Computed values

cubic Fe (iron) (space group Fm-3m, #225), (111) face, 3.9 Å film; DFT (PBEsol) (remark: doubtful); surface energy γ: 2.93 J m-2 [expt.: Fe (Im-3m): mean surface energy 2.1 J/m² (generally measured just below the melting point)]